We ran HSE06 hybrid DFT on Ge2BiSbTe5 (Cm) and found that its theoretical band gap is 0.2 eV.
We ran DFT (PBE) on a (001) slab of TaNb2C3 (Immm) (9.5 Å film) and found that its mean distance to the nearest neighbour is 2.168 Å, its distance between the film's outermost nuclei is 7.905 Å and its shortest distance between two atoms is 2.093 Å.